Simulation summary

We ran HSE06 ΔSCF on r2SCAN+rVV10 geometries on a surface Zr atom (bonded to 4 O and 2 F, and to Cl of the adsorbate; 0.9 Å below the adsorbate-free surface's top heavy atom) beside reacted SiMe3Cl (split into C3H9Si (on O) and Cl (on Zr)) on fluorine-terminated m-ZrO₂(001) with a bridging F density of 7.5 nm⁻² (surface concentration Γ = 0.93 nm⁻²) (remark: its lab check passed, but had no case like this; its calibration, in a metal, may not carry over; other products may be lower; less sure for a transition metal in a compound) and found that its Zr 3d5/2 core-level binding energy (CLBE, from the surface's pre-adsorption vacuum level, aligned to one measured peak) is 188.32 eV.